Computed values

As$_{5}$Ba$_{8}$Cl [No. 82] by r2SCAN+rVV10 -> average volume of barium atoms by Bader partitioning 29.4 Å^3, average volume of arsenic atoms by Bader partitioning 43.3 Å^3, average volume of chlorine atoms by Bader partitioning 34.5 Å^3